First-principles data

rev-vdW-DF2 run on an adlayer of NO on Al-terminated NiAl(100), 1.0 nm² cell (remark: the surface itself rearranges; a forced packing, past saturation) finished: work function Φ at 14.1 nm⁻² = 6.26 eV, mean Bader charge per adsorbate at 14.1 per nm² = -1.36 e
rev-vdW-DF2//r2SCAN+rVV10 run on initially clean Ag(111) after adsorption of 20.8 H atoms per nm², simulation cell with a 0.86 nm² cross-section parallel to the surface (remark: a rebuilt layer, which a real surface needn't reach; r2SCAN+rVV10 missed its lab check on level shifts) finished: surface work function = 4.83 eV, change in surface work function compared with the surface before modification = 0.09 eV
rev-vdW-DF2 run on F adlayer on the Ir(100) surface, 1.19 nm² of surface per periodic cell (remark: a forced packing, past saturation) finished: work function Φ at 23.5 nm⁻² = 8.17 eV, mean Bader charge per adsorbate at 23.5 per nm² = -0.44 e
r2SCAN+rVV10 run on initially clean Mo(211) after adsorption of 6.2 N atoms per nm², simulation cell with a 0.97 nm² cross-section parallel to the surface (remark: r2SCAN+rVV10's magnetism here may be an artefact; this method missed its lab check on level shifts) finished: surface work function = 4.57 eV, change in surface work function compared with the surface before modification = 0.37 eV
PBEsol on rescaled r2SCAN geometries run on NbP in I41md, No. 109, freestanding 0.67 nm (100) film, slab of 4 atomic layers, ordered F adlayer (2.6 atoms/nm²) on the top surface (remark: this method missed its lab check on elements' work functions) finished: (Φ_top + Φ_bottom)/2 = 4.65 eV
PBEsol on rescaled r2SCAN geometries run on AuAl2 in Fm-3m, No. 225, free-standing wire, 0.59 nm across and running along [100],, 9 atoms/cell, cell formula Al6Au3 (remark: this method missed its lab check on elements' work functions; partly reconstructed from the ideal cut; run without spin, though it may be magnetic) finished: WF = 4.02 eV
PBEsol on rescaled r2SCAN geometries run on Au in Fm-3m, free-standing 5 nm thick (111) film, 21 atomic layers (remark: this method missed its lab check on elements' work functions) finished: WF = 5.30 eV
r2SCAN run on HfSi2 in Cmcm, No. 63, freestanding 1.82 nm (001) film, thickness of 10 atomic planes (remark: this method missed its lab check on elements' work functions) finished: WF = 4.37 eV
PBEsol on rescaled r2SCAN geometries run on Pt2Si in I4/mmm, No. 139, freestanding 0.66 nm (101) film, 6 atomic planes, both surfaces ending in Pt 0.82 Å above the adjacent Si plane as cut (remark: this method missed its lab check on elements' work functions) finished: WF = 5.00 eV
RPBE on rescaled r2SCAN geometries run on TaC in Fm-3m, free-standing 0.47 nm thick (110) film, 3 atomic layers (remark: this method missed its lab check on elements' work functions) finished: WF = 4.15 eV
r2SCAN run on HfN in Fm-3m, No. 225, freestanding 1.69 nm (111) film, 13-layer slab, Hf-terminated on both sides (remark: this method missed its lab check on elements' work functions; magnetic here, unlike the bulk, perhaps spuriously) finished: WF = 4.52 eV
RPBE on rescaled r2SCAN geometries run on TaN in P-6m2, No. 187, freestanding 3.05 nm (10-10) film, 24 atomic planes, top and bottom surfaces differ, upper one terminated by Ta (remark: this method missed its lab check on elements' work functions) finished: (Φ_top + Φ_bottom)/2 = 5.23 eV
PBEsol on rescaled r2SCAN geometries run on ZrN in Fm-3m, No. 225, freestanding 2.98 nm (100) film, thickness of 13 atomic planes (remark: this method missed its lab check on elements' work functions) finished: WF = 2.36 eV
rev-vdW-DF2 run on an adlayer of Cp on Mo/Si-terminated tetragonal MoSi2(110), 1.61 nm² cell finished: work function Φ at 2.5 nm⁻² = 3.80 eV, mean Bader charge per adsorbate at 2.5 per nm² = -0.74 e, work function Φ at 3.1 nm⁻² = 4.05 eV, mean Bader charge per adsorbate at 3.1 per nm² = -0.77 e, work function Φ at 3.7 nm⁻² = 4.29 eV, mean Bader charge per adsorbate at 3.7 per nm² = -0.86 e
rev-vdW-DF2 run on N adatoms on Al/Cu-terminated η2-CuAl(001), axes b < c < a, 1.23 nm² of surface per periodic cell finished: work function Φ at 0.8 nm⁻² = 4.21 eV, mean Bader charge per adsorbate at 0.8 per nm² = -1.95 e
PBEsol on rescaled r2SCAN geometries run on CuAl2 in I4/mcm, free-standing 0.8 nm thick (100) film, 8 atomic layers, both faces Al-terminated and cut 1.09 Å above the next Al layer, with 3.5 O atoms/nm² adsorbed in an ordered layer on the top face (remark: this method missed its lab check on elements' work functions; partly reconstructed from the ideal cut) finished: (Φ_top + Φ_bottom)/2 = 4.26 eV
RPBE on rescaled r2SCAN geometries run on Ru2Al3 in I4/mmm, free-standing 0.65 nm thick (110) film, 3 atomic layers (remark: this method missed its lab check on elements' work functions) finished: WF = 4.40 eV
RPBE on rescaled r2SCAN geometries run on Al3Zr in I4/mmm, No. 139, freestanding 1.27 nm (110) film, D0_23 structure, 9-layer slab, both surfaces Al-terminated (remark: this method missed its lab check on elements' work functions) finished: WF = 4.01 eV
r2SCAN+rVV10 run on one Nb atom on suspended graphene with a V2 defect whose 4 dangling-bond atoms are exchanged alternately for N and O, adatom at its adsorption site, supercell with 70 sheet atoms finished: work function of the face carrying the atom = 3.73 eV
rev-vdW-DF2//r2SCAN+rVV10 run on initially clean Nb(110) after adsorption of 1.1 I atoms per nm², simulation cell with a 0.92 nm² cross-section parallel to the surface (remark: r2SCAN+rVV10 missed its lab check on level shifts) finished: surface work function = 4.47 eV, change in surface work function compared with the surface before modification = -0.25 eV
RPBE on rescaled r2SCAN geometries run on VSi2 in P6222, No. 180, freestanding 1.13 nm (10-10) film, atomic layers: 17, termination: Si on both faces, as-cut spacing to next Si layer: 0.64 Å (remark: this method missed its lab check on elements' work functions) finished: WF = 4.31 eV
PBEsol run on Co in Fm-3m, No. 225, freestanding 2.94 nm (100) film, thickness of 17 atomic planes (remark: this method missed its lab check on elements' work functions) finished: WF = 4.78 eV